We ran ωB97M-V/SMD//B3LYP-D4 on the H2SO5-induced oxidation in water of the Ge–Si linkage in a GeH2(SiH3)–SiH3 cluster representing SiGe (one-step oxidation mechanism, with 3 additional explicit waters, etchant as a preformed complex at 1 M) (remark: this method missed its lab check; ωB97M-V's barriers for Ge and SiGe are far above those from measured etch rates) and found that its ΔG‡(25 °C, largest rise from reactants or any earlier minimum) is 130.4 kJ/mol and its log10 of the per-bond transition state theory rate in s⁻¹ at 25 °C with 1 M preformed etchant complex is -10.1. We ran rev-vdW-DF2 on the band of the torsion of OH bonded to Al (mixed with the torsion of OH2 bonded to Al; one mode per cell) on AlN(0001) surface with 75% of the surface Al sites terminated by OH and 25% by H2O (lateral cell size 1.0 nm²) (remark: not checked against measurements; the slab has an unscreened polarization field) and found that its integrated IR absorption intensity per cell, polarised along the surface normal is 0.8 km/mol. We ran r2SCAN+rVV10 on rock salt AlN with Zn on 8.33% of the cation sites and Ti on 8.33% of the cation sites (stress-free, one quasi-random Al40Zn4Ti4N48 cell) (remark: not checked against measurements) and found that its cell parameter a is 4.080 Å. We ran HSE06 hybrid DFT on Hf_Si in diamond cubic silicon (minimum-energy configuration at every charge state) and found that its hydrostatic strain-induced shift in formation energy for charge state q = 0 at ΔV/V = -1.5% is 141 meV, its hydrostatic strain-induced shift in formation energy for charge state q = 0 at ΔV/V = +1.5% is -139 meV, its formation enthalpy change of the defect in charge state 0 with -2% equibiaxial strain in the (001) plane is 202 meV, its formation enthalpy change of the defect in charge state 0 with +2% equibiaxial strain in the (001) plane is -257 meV, its strain-induced shift in formation energy for charge state q = 0, uniaxial stress along [110], ε = -1% is 48 meV and its strain-induced shift in formation energy for charge state q = 0, uniaxial stress along [110], ε = +1% is -61 meV. When [Y(NH3)(H2O)7]³⁺(aq) ⇌ [Y(NH3)(OH)(H2O)6]²⁺(aq) + H⁺(aq) is calculated with ωB97M-V/C-PCM//B3LYP-D4 with no outer waters and a literature proton hydration energy (remark: the same calculation in ωB97M-V/SMD missed its lab check), the ionisation constant pKa at 25 °C is 2.3. We ran r2SCAN meta-GGA on w-AlN with 16.7% Sc on the cation sublattice, ordered as complete columns parallel to c (σ = 0, Al40Sc8N48 supercell) (remark: the same calculation in HSE06 missed its lab check) and found that its computed E_gap (counting any defect levels) is 4.00 eV. We ran r2SCAN meta-GGA on an In atom (bonded to 6 O at 2.17 to 2.38 Å) in In-Ga-Zn oxide (amorphous, 2:1:2 metal atomic ratio) (melt-quench model no. 1, without defects) (remark: such values missed their lab check, which had only other elements; a learned potential made the glass) and found that its C_Q (e²qQ/h) of ¹¹⁵In is 180 MHz and its quadrupolar asymmetry parameter η_Q is 0.70. When the C_i–H_i complex in 4H-silicon carbide (4H polytype, charge 0, Cs symmetry, local vibrational mode: the 2nd highest of 7, a bend or wag of H across its bond to C) is calculated with PBEsol at r2SCAN's lattice, the vibrational frequency in the harmonic approximation is 1424 cm-1. We ran r2SCAN+rVV10 on the reaction PhSH → SH* + C6H5* (PhSH = benzenethiol) on bare (111) face of copper (lateral cell area: 0.88 nm²) and found that its d_TS(C–S) of the bond cleaved in the reaction is 2.17 Å and its TS imaginary frequency (lower bound) is 318 cm-1. We ran ωB97X-D3(BJ) on gaseous Mg(NHMe)2 (name: bis(methylamido)magnesium) and found that its ZPVE is 2.903 eV. When the reaction O-H* + Ru(EtCp)2 → O-Ru(EtCp)* + EtCpH (Ru(EtCp)2 = bis(ethylcyclopentadienyl)ruthenium) at a full inhibitor layer of acetic acid (bound by AcOH + OH* → C2H3O2* + H2O; 4.1 per nm²), less one molecule per cell, on amorphous TiO2 with 4.1 OH/nm² (lateral cell area: 1.46 nm²) is calculated with rev-vdW-DF2//r2SCAN+rVV10 (remark: not checked against measurements; one patch of a glass that a learned potential made), the final-state energy with products adsorbed, relative to reactants at infinite separation is -0.23 eV. We ran r2SCAN+rVV10//rev-vdW-DF2 on the splitting of adsorbed H2 into 2 hydrogen adatoms on the (0001) surface of ruthenium precovered with 1.3 ethylcyclopentadienyl ligands per square nanometer (simulation cell of 1.59 nm² in the surface plane) (remark: the same calculation in rev-vdW-DF2 missed its lab check on clean surfaces' barriers; the clean surface's cell may differ in width) and found that its transition-state energy relative to that on the clean surface, both referenced to the gas phase is 0.04 eV. We ran r2SCAN+rVV10 on SiH2(NEt2)2 adsorbed on bare Ge(100), with buckled dimers (p(2×2)) (molecularly adsorbed at 0.39 per nm²) and found that its d_min(N_ads-Ge_surf) is 2.13 Å, its largest change in Si-N bond length on adsorption is 0.133 Å, its largest change in C-N bond length on adsorption is 0.046 Å and its largest change in Si-H bond length on adsorption is -0.016 Å. We ran HSE06 on r2SCAN geometries on InAs:Si (F-43m, [Si] = 1.1×10²¹ cm⁻³, 6.25% of the In sublattice) (neutral dopant repeated periodically, cell clamped at the dopant-free r2SCAN+rVV10 lattice, SO coupling ignored) (remark: this method missed its lab check) and found that its computed doping-induced band gap change between the host-like band edges is -0.140 eV. We ran r2SCAN meta-GGA on Co on Zr's site in monoclinic ZrO2 (space group P21/c) (net spin 5 μB at charge 0 and 4 μB at charge -1) (remark: the spin is unsure; the host also self-traps holes; such energies were too low in their lab check) and found that its vertical photoionization energy for hole emission from charge state 0 is 1.28 eV. We ran B2GP-PLYP-D3(BJ)//ωB97X-D3(BJ) on the CoCl(PH3) + Cl⁻ channel of DEA to gaseous CoCl2(PH3) (remark: not checked against measurements) and found that its thermochemical onset at 0 K is -0.49 eV. We ran r2SCAN meta-GGA on an O atom (bonded to 1 In, 1 Ga and 1 Zn; 4.00 Å from the defect) at interstitial H (charge -1; as a hydroxyl; nearest metals In at 2.3 Å, In at 2.5 Å, Zn at 2.5 Å, In at 2.6 Å and In at 2.8 Å) in In-Ga-Zn oxide (amorphous, 4:2:3 metal atomic ratio) (remark: such values missed their lab check; a learned potential made the glass; metals trap two of the electrons, and in HSE06 such forms are almost never as stable as charge +1) and found that its oxygen-17 quadrupolar coupling C_Q is 4.75 MHz and its quadrupolar asymmetry parameter η_Q is 0.77. We ran rev-vdW-DF2 on SiCl2N(C(CH3)(NCH3))(CH3) adsorbed on Si-terminated IrSi(011) (axes b < a < c) (remark: some starts fell apart, so it may be short-lived) and found that its d_min(N–Si), adsorbate N to surface Si is 1.86 Å, its d_min(Si–Ir), adsorbate Si to surface Ir is 2.28 Å, its r_max(C–N), adsorbate-internal bonds is 1.47 Å, its C-C bond length of the adsorbed species is 1.50 Å, its N-Si bond length of the adsorbed species is 1.83 Å and its r_max(Si–Cl), adsorbate-internal bonds is 2.15 Å. When the gas-phase reaction AgCl(C2Me2) → AgCl + butyne (C2Me2: 2-butyne, butyne: 2-butyne) is calculated with ωB97M-V//PBE0-D3(BJ) (remark: not checked against measurements), the BDE at 298 K is 107.4 kJ/mol, the Gibbs free energy of reaction at 298 K and 1 bar is 66 kJ/mol, the Gibbs free energy of reaction at 500 K and 1 bar is 38 kJ/mol and the Gibbs free energy of reaction at 700 K and 1 bar is 9 kJ/mol. We ran scalar-relativistic r2SCAN on a single gas-phase pair of neutral C and Mn atoms (lowest electronic state found, unrestricted calculation) and found that its ⟨S²⟩ value at R = 0.8 Å is 0.89, its ⟨S²⟩ value at R = 0.9 Å is 3.76, its ⟨S²⟩ value at R = 1 Å is 3.76, its ⟨S²⟩ value at R = 1.1 Å is 3.77, its ⟨S²⟩ value at R = 1.2 Å is 3.79 and its ⟨S²⟩ value at R = 1.3 Å is 3.83. We ran scalar-relativistic LDA on a single gas-phase pair of neutral Na and Zr atoms (lowest electronic state found, head-on collision, vs. center-of-mass energy) (remark: not checked against measurements) and found that its internuclear separation at closest approach for E = 1000 eV is 0.4826 Å and its internuclear separation at closest approach for E = 3000 eV is 0.3152 Å. When the reaction Si-O + H2O → Si-OH + H-O of one molecule with one Si-O bond in vitreous CaMgSi2O6 (single typical site, bond length 1.68 Å, target Si coordination: 4 O, leaving O coordination: 2 Si and 1 Ca, angles to the bond at O: 89°, 124°) is calculated with r2SCAN+rVV10 (remark: not checked against measurements; a learned potential made the glass; other bonds change too; the search is unsure in glasses with a metal; includes a lasting rearrangement of the glass), the energy of the unreacted molecule adjacent to the bond vs. the isolated molecule and guest-free glass is 0.39 eV. When Zn0.67Mg0.33O in the wurtzite structure with 6.25% of its O atoms removed without charge compensation (cell relaxed to zero stress, single Zn32Mg16O45 SQS, all units switched together via the layered hexagonal phase) is calculated with r2SCAN+rVV10 (remark: this method missed its lab check; real films switch at far lower fields), the forward intrinsic coercive field (maximum-slope estimate from the switching path) is 11.7 MV/cm and the intrinsic coercive field from max. dE/dP along the path, backward switching is 12.0 MV/cm. We ran B2GP-PLYP-D3(BJ)//ωB97X-D3(BJ) on the gas-phase dissociation CuCp(NCMe) → CuCp + MeCN (NCMe: acetonitrile) (remark: not checked against measurements) and found that its 0 K bond dissociation energy is 1.62 eV. We ran r2SCAN meta-GGA on charge-compensated La/Al co-doped polar orthorhombic ZrO2 (Pca2_1) with La on 3.12% and Al on 3.12% of cation sites and vacancies on 1.56% of O sites (zero external stress, one special quasi-random Zr30LaAlO63 cell, domain-wall-free switching with interchange of the spacer and polar layers) (remark: not checked against measurements) and found that its relative energy of the reversed state (initial state = 0, dopants not redistributed) is 13.9 meV per formula unit and its P_s = ΔP/2 along the c axis is 45.1 μC/cm². We ran ωB97M-V/SMD//B3LYP-D4 on the aqueous oxidation of the Si-Si bond of Si(SiH3)2(OH)-SiH3 (a cluster model of silicon) by H2SO5 (3 further explicit waters, etchant at 1 mol/L, its parts already together, multistep oxidation) (remark: this method missed its lab check) and found that its ΔG‡(25 °C, largest rise from reactants or any earlier minimum) is 92.2 kJ/mol and its log10 of the per-bond transition state theory rate in s⁻¹ at 25 °C with 1 M preformed etchant complex is -3.4. We ran r2SCAN+rVV10 on wurtzite Al0.67Sc0.33N containing 33.3 at.% gallium relative to total cations (stress-free, Sc16Al16Ga16N48 SQS supercell, one configuration, monodomain) (remark: this method missed its lab check) and found that its d33 piezoelectric coefficient is 16.6 pm/V, its d31 piezoelectric coefficient is -6.3 pm/V, its d15 piezoelectric coefficient is -2.9 pm/V and its d33,f of a substrate-clamped film along the c axis is 9.35 pm/V. We ran rev-vdW-DF2 on the reaction NH* → H* + N* on Hf/N-terminated HfN(100) (remark: the program warned about an electronic state) and found that its d(N–H) at the transition state for the bond being cleaved is 1.70 Å, its TS imaginary mode frequency with a frozen slab (absolute value) is 1181 cm-1, its net QTAIM charge on the adsorbate in the transition state is -1.47 e and its change in forward activation energy on including zero-point energy is -0.14 eV. When the fcc Au Σ17[001](530) symmetric tilt GB is calculated with PBEsol + Landauer transport (remark: the same calculation in r2SCAN missed its lab check), the specific resistance is 0.177 fΩ m², the mean reflection coefficient for electrons is 13.7 % and the Landauer G/A is 0.7727 ×10¹⁵ S/m². When PF3* on Mo(110) is calculated with RPBE//rev-vdW-DF2 (remark: the same calculation in rev-vdW-DF2 missed its lab check on binding energies), the adsorption free energy in the harmonic approximation at 200 °C and 10 Pa is 0.33 eV, the adsorption free energy in the harmonic approximation at 300 °C and 10 Pa is 0.58 eV and the adsorption free energy in the harmonic approximation at 400 °C and 10 Pa is 0.82 eV. When the reaction AlH3(N(CH3)3)* → AlH3* + N(CH3)3* on Al-terminated θ-CuAl2(001) precovered with 1.1 dmap per nm² (1.83 nm² cell, dmap: 1-dimethylamino-2-propoxide) is calculated with rev-vdW-DF2 (remark: this method missed its lab check on clean surfaces' barriers; the surface itself rearranges; no saddle was found on the path; the clean surface's cell may differ in width), the ΔE_max of the proposed path (covered − clean surface, gas-phase reference) is -0.06 eV. We ran r2SCAN on r2SCAN+rVV10 geometries on a t-HfO2 (112) slab in vacuum (P42/nmc, 8 cation layers) (Miller indices referred to a 3.6 × 3.6 × 5.2 Å cell, 2 H2O adsorbed per 36 Å² surface cell on each side) (remark: not checked against measurements) and found that its ΔE_bulk of the parent phase relative to the m-phase (P21/c) is 147.5 meV per cation.